Calculated properties

Calculations on zinc-blende InP with r²SCAN yield a powder d of 62.2 pm/V, a largest d with pump and harmonic polarised alike of 84.9 pm/V, a refractive index of 3.102 and a Miller ratio of 0.097 pm/V. Experiment gives InP (F-43m) a refractive index of 3.41 (at 700 nm).

With r²SCAN, we obtain for tetragonal Al<sub>2</sub>SeSi [#122] a powder d of 35.5 pm/V, a largest d with pump and harmonic polarised alike of 48.5 pm/V and a Miller ratio of 0.071 pm/V.

Calculations on CsBe2(BO3)F2 [R32] with r²SCAN yield a powder d of 0.34 pm/V, a largest d with pump and harmonic polarised alike of 0.50 pm/V and a Miller ratio of 0.182 pm/V.

With r²SCAN, we obtain for MgV2O6 [Amm2] a powder d of 1.23 pm/V, a largest d with pump and harmonic polarised alike of 2.04 pm/V and a Miller ratio of 0.091 pm/V.